DFT results

* α-cristobalite SiO2(101) with 4.9 NH2 per nm², reaction N-H* + BCl3 → N-BCl2* + HCl (first ligand exchange), 1.63 nm² cell: RPBE//r2SCAN+rVV10 (remark: r2SCAN+rVV10 missed its lab check on barriers; the surface is metastable, as it has a lower form) activation energy from the adsorbed state 0.61 eV, relative energy of the TS (separated reactants = 0) -0.09 eV, reverse activation energy relative to the adsorbed products 0.28 eV, overall Ea (max. rise from any state to a later state, incl. desorption) 0.61 eV
* amorphous Ta2O5 with a surface OH density of 4.7 nm⁻², etch step *Ta + *OH + HBr(g) → *Ta-Br + H2O(g) (HBr turning OH into H2O), Ta site with six starting O neighbours at 1.86, 1.90, 1.93, 1.97, 2.16, 2.17 Å, cell area 1.27 nm²: RPBE//r2SCAN+rVV10 (remark: not checked against measurements; a barrierless path may exist; a higher saddle may lie on the way; one patch of a glass that a learned potential made; the saddle covers only a later part of the step; the surface is metastable, as it has a lower form) activation energy barrier with the start of the path taken as zero 0.27 eV, relative TS energy (separated reactants = 0) -0.08 eV
* SrF2(111), ligand transfer F* + Hacac → acac* + HF, which hands acac to a top Sr atom (originally bonded to 7 F), 1.29 nm² cell: rev-vdW-DF2//r2SCAN+rVV10 (remark: r2SCAN+rVV10 missed its lab check on barriers; a lower path may exist; the saddle may be that of another motion) activation energy from the adsorbed state 0.97 eV, transition-state energy vs. reactants at infinite separation 0.25 eV, reverse activation energy from the adsorbed products 0.14 eV, overall activation barrier including product desorption (maximum energy increase from any state to a subsequent one) 1.25 eV
* a-Hf2Si2O5N2, reaction Si-O + NH3 → Si-NH2 + H-O of one molecule with one Si-O bond, reaction at the bond whose TS lies lowest of those examined: r2SCAN+rVV10 (remark: barely checked against measurements; a learned potential made the glass; probably about 0.2 eV too low, to judge by coupled cluster on molecules; the search is unsure in glasses with a metal; includes the molecule's move from another atom, where it may react more easily) energy barrier relative to the most stable pre-reaction complex at the bond 1.91 eV
* hydroxylated m-HfO2(-111) slab carrying 2.3 terminal OH and 2.3 bridging OH groups per square nanometre, reaction O-H* + O-Si(SiCl3)Cl2* → (O)2Si(SiCl3)Cl* + HCl (later ligand exchange; following O-H* + Si2Cl6 → O-Si(SiCl3)Cl2* + HCl; the grafted Si is bonded to one OH of the surface; SiCl3 = trichlorosilyl), slab area 1.31 nm² per cell: RPBE//r2SCAN+rVV10 (remark: r2SCAN+rVV10 missed its lab check on barriers; a surface group had already gained or lost an atom, unlike in the equation; the saddle covers only part of the step; the starting fragment isn't quite the equation's) activation energy Ea 0.96 eV, overall Ea (max. rise from any state to a later state, incl. desorption) 0.96 eV
* clean Ge(111)-(2×2) adatom reconstruction, reaction H2Se(g) → SeH* + H* (dissociative adsorption; SeH goes to the Ge adatom and H to the Ge rest atom) at an adatom and the nearest rest atom (bare Ge and bare Ge), periodic surface cell, 1.66 nm²: RPBE//r2SCAN+rVV10 (remark: r2SCAN+rVV10 missed its lab check on barriers) activation energy from the adsorbed state 0.04 eV, saddle-point energy relative to the separated reactants 0.13 eV, barrier for the reverse reaction 0.98 eV, overall barrier height, largest energy difference between any state and a later, higher one 0.13 eV
* H-saturated 3C-SiC(001) (2×1) surface, reaction H* + H* → H2(g) (recombinative desorption) at the two atoms of one dimer (Si-H and Si-H), periodic surface cell, 1.52 nm²: RPBE//r2SCAN+rVV10 (remark: r2SCAN+rVV10 missed its lab check on barriers; a higher saddle may lie on the way; other bonds change too) barrier height 3.32 eV, reverse activation energy from the adsorbed products 0.54 eV
* a-GeS2, reaction Ge-S + HBr → Ge-Br + H-S of one molecule with one Ge-S bond, reaction at the bond whose TS lies lowest of those examined: PBE0-D3(BJ) on r2SCAN+rVV10 geometries (remark: barely checked against measurements; a learned potential made the glass; probably about 0.2 eV too low, to judge by coupled cluster on molecules; the molecule may have easier ways to react) energy barrier relative to the most stable pre-reaction complex at the bond 0.01 eV
* (0001) face of beta-Si3N4 bearing 6.0 chlorine atoms and 6.0 NH groups per square nanometer, etch step (*N)2(*NH)SiCl + HF(g) → (*N)(*NH)SiClF + *NH (HF breaking the Si-N back bond (to *N)), supercell cross-section 1.50 nm²: HSE06-D3(BJ)//r2SCAN+rVV10 with a ωB97M-V cluster correction (remark: r2SCAN+rVV10 missed its lab check on barriers; a higher saddle may lie on the way) activation energy from the adsorbed state 1.83 eV, relative TS energy (separated reactants = 0) 1.67 eV, reverse activation barrier 1.50 eV
* Si(100)-(2×1), with one OH and one H on each dimer, and every OH on the same side of the row, reaction O-H* + O-SiH(NMe2)2* → (O)2SiH(NMe2)* + HNMe2 (later ligand exchange; following O-H* + SiH(NMe2)3 → O-SiH(NMe2)2* + HNMe2; the grafted Si is bonded to one O of the surface), 1.18 nm² cell: r2SCAN+rVV10 (remark: this method missed its lab check on barriers; may be largely strain) activation energy Ea 0.93 eV, reverse activation energy relative to the adsorbed products 0.90 eV
* otherwise H-covered Ge(001)-2×1, reaction Si2H6(g) → SiH3* + SiH3* (dissociative adsorption; SiH3 goes to the Ge atom and SiH3 to the Sn atom) at neighbouring atoms of two dimers in one row (bare Ge and bare Sn), 2.56 nm² cell: rev-vdW-DF2//r2SCAN+rVV10 (remark: r2SCAN+rVV10 missed its lab check on barriers; a lower path may exist) activation energy from the adsorbed state 0.64 eV, saddle-point energy relative to the separated reactants 0.24 eV, barrier for the reverse reaction 1.83 eV, overall barrier height, largest energy difference between any state and a later, higher one 0.64 eV
* fluorinated monoclinic ZrO2(-111), with 18.0 F per nm², ligand transfer F* + Al(C2H5)3 → C2H5* + AlF(C2H5)2, which hands C2H5 to a top Zr atom (originally bonded to 5 F and 3 O), 1.33 nm² cell: HSE06-D3(BJ)//r2SCAN+rVV10 (remark: r2SCAN+rVV10 missed its lab check on barriers; a higher saddle may lie on the way; a lower path may exist; the starting site has a lower form; the surface is metastable, as it has a lower form) activation energy from the adsorbed state 0.39 eV, transition-state energy vs. reactants at infinite separation -0.67 eV, reverse activation energy from the adsorbed products 0.92 eV